Task: estimate the HSE06 result for the Zr–F complex (Zr_Hf–F_O) in polar orthorhombic HfO₂ (Pca2₁, #29) (charge 0, spin 1/2, on the O site with 3 Hf at a mean 2.10 Å, about C1 symmetry, nucleus: Hf with 7 O at 2.04 to 2.26 Å, 3.48 Å from the atom with the most spin) (remark: hardly checked against measurements for such a metal; the electron may be partly the host's own; the isotropic part lacks core polarization).
Answer: ¹⁷⁷Hf Fermi contact hyperfine interaction 8.07 MHz and ¹⁷⁷Hf anisotropic hyperfine parameter b (A∥ = a + 2b) -0.24 MHz